EuCo4P3 in P4/mmm
functional: optPBE-vdW
calculated bandgap: 0.0 eV

Ag2TeBr6 in R-3
functional: PBEsol+D3
calculated bandgap: 1.7 eV